When Na₈InHg₃Pb₄ (space group P6̄m2) ((0001) plane strained biaxially by -1.5%) is calculated with DFT-r2SCAN, the computed energy band gap is 0.00 eV.

We ran HSE06@PBE on a 2D sheet of GeS₂ (uniaxial ΔL/L_0 = -1.5% along the in-plane direction orthogonal to a shortest lattice vector) and found that its E_vac − E_CBM is 3.62 eV.

When Ni₃Sn₄ (space group C2/m) ((010) plane strained biaxially by -0.8%) is calculated with AM05, the D(E) averaged from about 0.2 eV below to about 0.2 eV above E_F is 0.403 states/eV per atom.

When Sn2ZrSiO6 (space group Amm2) is calculated with DFT-r2SCAN, the conduction-band effective mass is 0.34 m_0.

When Sc₂GaAlO₆ (space group Cm) (under uniaxial strain of -3% in the [010] direction, other dimensions fixed) is calculated with DFT-PBE, the computed energy band gap is 2.88 eV.

When Cr₂MnPt₃Ni₂ (space group Cmmm) is calculated with DFT (LDA) (remark: not the ground state), the D(E) averaged from about 0.2 eV below to about 0.2 eV above E_F is 1.562 states/eV per atom, the spin polarization near E_F is 31.53 % and the highest spin moment of any atom is 1.854 μB.

When In₂GaAl₃P₆ (space group Cm) (uniaxially strained by +1% along [010]) is calculated with HSE06@PBE, the computed energy band gap is 2.18 eV.

When Cu₂ZrSiO₆ (space group R3) is calculated with MACE-MPA-0 (machine-learned potential) (remark: without LO-TO splitting), the ω_max(Γ) is 638 cm^-1.

We ran DFT-PBE on Mg6ZnO7 (space group R-3m) (-2.25% biaxial strain in the (10-10) plane) and found that its harmonic average of the effective mass of holes over crystal directions is 1.558 m_0.

When Ba2HfMnO6 (space group P4/mmm) is calculated with DFT-PBE (remark: not the ground state), the highest spin moment of any atom is 2.803 μB.

We ran rev-vdW-DF2 on PbSe (space group I4/mmm) and found that its crystallographic density D_x is 8.099 g/cm^3, its mean distance to the closest neighbouring atom is 3.079 Å, its unit-cell edge length a is 4.355 Å, its cell length c is 6.189 Å and its avg. NN distance at the Pb site (3 neighbors) is 3.079 Å. Experiment gives PbSe (clausthalite, Fm-3m) a density of 8.1 g/cm³ (288 K).

When Al4N3F3 (space group C2) is calculated with DFT-PBE, the V/N is 10.0 A^3/atom.